When Sc3Ir4Ga (Pmmm) is calculated with DFT (r2SCAN), the width of the hyperbolic frequency range is 0.00 eV and the average interband contribution to Im(ε) in the 800–2500 nm range is 57. We ran DFT (r2SCAN) on Sc₆NiRh (I4/mmm) and found that its width of the hyperbolic frequency range is 0.00 eV and its average interband contribution to Im(ε) in the 800–2500 nm range is 32.